compound; case; functional; remark; net GPC (Ir, 200 °C) [atoms/nm²]; net GPC (Ir, 300 °C) [atoms/nm²]; net GPC (Ir, 400 °C) [atoms/nm²]
two-step (AB) thermal ALD of Ir on single-crystal Ir(111), A = Ir(CH2CHCH2)(CO)3, B = NH3; doses: 10 Pa for 2 s then 100 Pa for 10 s, with 5 s purges; a mean-field microkinetic model on RPBE//rev-vdW-DF2 (worse than guessing on published processes); "this model missed its lab check; the model has no sink for the precursor's carbon, so any that stays limits growth; unlimited, CVD-like growth from an endless supply of gas, with solid C favoured"; 1.5; 41; 1900